DFT results

Compound  Case  Method  Remark  Result
Ru(0001) (clean surface)  reaction Ru(tmm)(CO)3 → C7H5O3Ru* + H* (by C-H scission; Ru(tmm)(CO)3 = tricarbonyl(trimethylenemethane)ruthenium) at a full inhibitor layer of (tert-butyl)(dimethylamino)dimethylsilane (bound by SiMe2(tBu)(NMe2) → SiC8H20N* + ½ H2; 1.9 per nm²), in-plane cell area 1.57 nm²  optB88-vdW//r²SCAN+rVV10  not checked against measurements; an unconfirmed saddle; the inhibitors move aside, over an unknown barrier  ETS − E(separated reactants) 1.01 eV; activation energy Ea referenced to the adsorbed state 1.80 eV; TS energy on the inhibited surface relative to that on the uninhibited surface, each at its best site 3.73 eV
Cu(100) (clean surface)  reaction [C4H9S]* + HfCl4 → Cl* + [C4H9S]HfCl3 at a full inhibitor layer of butanethiol (bound by BuSH → C4H9S* + ½ H2; 5.9 per nm²), less one molecule per cell,, in-plane cell area 1.01 nm²  optB88-vdW//r²SCAN+rVV10  not checked against measurements; the reference layer relaxed to a lower form; the top may be a constrained point on the way into the layer  ETS − E(separated reactants) 0.29 eV
bare TiN(100) surface  reaction Mo(CO)6 → Mo(CO)5* + CO* at a full inhibitor layer of iodoethane (bound by EtI → C2H5* + I*; 1.7 per nm²), in-plane cell area 1.78 nm²  rev-vdW-DF2//r²SCAN+rVV10  not checked against measurements; its electronic state is in doubt; the inhibitors move aside, over an unknown barrier  ETS − E(separated reactants) -0.06 eV; activation energy Ea referenced to the adsorbed state 0.99 eV; TS energy on the inhibited surface relative to that on the uninhibited surface, each at its best site 0.52 eV; reaction energy to the adsorbed products, relative to the separated reactants -0.89 eV
bare Mo(110)  reaction MoO2Cl2 → MoOCl2* + O* at a full inhibitor layer of CF3C2H4SH (bound by CF3C2H4SH → C3H4SF3* + ½ H2; 5.9 per nm²), 1.54 nm² cell  rev-vdW-DF2//r²SCAN+rVV10  not checked against measurements; the top may be a constrained point on the way into the layer  ETS − E(separated reactants) 3.94 eV; TS energy on the inhibited surface relative to that on the uninhibited surface, each at its best site 8.58 eV
amorphous HfO2 with 6.7 OH/nm²  reaction HfCl4 → HfCl3* + Cl* at a full inhibitor layer of dichlorodimethylsilane (bound by SiMe2Cl2 + H* → SiC2H6Cl* + HCl; 3.3 per nm²), less one molecule per cell,, in-plane cell area 1.19 nm²  rev-vdW-DF2//r²SCAN+rVV10  not checked against measurements; an unconfirmed saddle; one patch of a glass that a learned potential made  ETS − E(separated reactants) 0.34 eV; activation energy Ea referenced to the adsorbed state 1.23 eV; TS energy on the inhibited surface relative to that on the uninhibited surface, each at its best site 2.11 eV
bare NiAl(110)  reaction [C6H6N]* + Ru(EtCp)2 → EtCp* + [C6H6N]Ru(EtCp) (Ru(EtCp)2 = bis(ethylcyclopentadienyl)ruthenium) at a full inhibitor layer of aniline (bound by aniline → C6H6N* + ½ H2; 4.3 per nm²), less one molecule per cell,, 0.92 nm² cell  rev-vdW-DF2//r²SCAN+rVV10  not checked against measurements; a higher saddle may lie on the way; a lower path may exist; from a constrained structure, not a true saddle  ETS − E(separated reactants) 3.30 eV
W(110) (clean surface)  reaction [C5H15N2Si]* + Hf(NMe2)4 → NMe2* + [C5H15N2Si]Hf(NMe2)3* (Hf(NMe2)4 = tetrakis(dimethylamido)hafnium) at a full inhibitor layer of tris(dimethylamino)(methyl)silane (bound by SiMe(NMe2)3 → SiC5H15N2* + C2H6N*; 1.3 per nm²), in-plane cell area 1.48 nm²  r²SCAN+rVV10  not checked against measurements; from a constrained structure, not a true saddle  ETS − E(separated reactants) 2.82 eV; activation energy Ea referenced to the adsorbed state 3.75 eV
amorphous SiO2 dried to 1.4 free OH per nm², with strained Si atoms exposed  reaction Ru(EtCp)2 → RuC14H17* + H* (Ru(EtCp)2 = bis(ethylcyclopentadienyl)ruthenium) at a full inhibitor layer of (dimethylamino)trimethylsilane (bound by SiMe3(NMe2) → SiC3H9* + C2H6N*; 0.7 per nm²), in-plane cell area 1.45 nm²  r²SCAN+rVV10  not checked against measurements; an unconfirmed saddle; one patch of a glass that a learned potential made; the slab has a lower form  ETS − E(separated reactants) 0.92 eV; activation energy Ea referenced to the adsorbed state 1.97 eV
Cu2O(100) with 5.6 bridging OH/nm² (model of native copper oxide)  reaction O-H* + HfCl4 → O-HfCl3* + HCl at a full inhibitor layer of acetylacetone (enol) (bound by Hacac + OH* → C5H7O2* + H2O; 2.8 per nm²), less one molecule per cell,, in-plane cell area 1.43 nm²  rev-vdW-DF2//r²SCAN+rVV10  not checked against measurements; the inhibitors move aside, over an unknown barrier  ETS − E(separated reactants) -0.46 eV; activation energy Ea referenced to the adsorbed state 1.08 eV; TS energy on the inhibited surface relative to that on the uninhibited surface, each at its best site 0.06 eV; reaction energy to the adsorbed products, relative to the separated reactants -0.67 eV; E(separated products) − E(separated reactants) -0.58 eV
amorphous MoO3 with an OH density of 4.1 nm⁻², as a model of native Mo oxide  reaction Ru(EtCp)2 → C14H17Ru* + H* (by C-H scission; Ru(EtCp)2 = bis(ethylcyclopentadienyl)ruthenium) at a full inhibitor layer of bis(dimethylamino)dimethylsilane (bound by SiMe2(NMe2)2 + H* → SiC4H12N* + C2H7N; 2.0 per nm²), less one molecule per cell,, in-plane cell area 1.46 nm²  rev-vdW-DF2//r²SCAN+rVV10  not checked against measurements; from a constrained structure, not a true saddle; one patch of a glass that a learned potential made  ETS − E(separated reactants) 0.52 eV; TS energy on the inhibited surface relative to that on the uninhibited surface, each at its best site 0.27 eV
amorphous Al2O3 with 7.2 OH/nm²  reaction O-H* + InMe3 → O-InMe2* + CH4 (InMe3 = trimethylindium) at a full inhibitor layer of (dimethylamino)trimethylsilane (bound by SiMe3(NMe2) + H* → SiC3H9* + C2H7N; 2.7 per nm²), less one molecule per cell,, in-plane cell area 1.11 nm²  HSE06-D3(BJ)//r²SCAN+rVV10  not checked against measurements; one patch of a glass that a learned potential made; the slab has a lower form  ETS − E(separated reactants) -0.46 eV; activation energy Ea referenced to the adsorbed state 0.89 eV; TS energy on the inhibited surface relative to that on the uninhibited surface, each at its best site 0.37 eV; reaction energy to the adsorbed products, relative to the separated reactants -2.40 eV; E(separated products) − E(separated reactants) -2.08 eV
wz-CoO(0001) with 5.7 bridging OH nm⁻², as a model of the native oxide on cobalt  reaction [C4H9O3P]H* + Ru(EtCp)2 → [C4H9O3P]Ru(EtCp)* + EtCpH (Ru(EtCp)2 = bis(ethylcyclopentadienyl)ruthenium) at a full inhibitor layer of butylphosphonic acid (bound by BuPO3H2 → PC4H10O3* + H*; 2.8 per nm²), in-plane cell area 1.40 nm²  rev-vdW-DF2//r²SCAN+rVV10  not checked against measurements; an unconfirmed saddle; this method nearly closes the oxide's gap  ETS − E(separated reactants) 1.03 eV; activation energy Ea referenced to the adsorbed state 1.90 eV